crystal & symmetry & functional & average QTAIM charge of Tl [e] & average QTAIM charge of Mo [e] & average QTAIM charge of O [e] & average QTAIM charge of Cl [e] \\
\hline
TlMo₂O₂Cl₇ & P1̄ & r²SCAN+U+rVV10 & 0.80 & 2.25 & -0.69 & -0.56 \\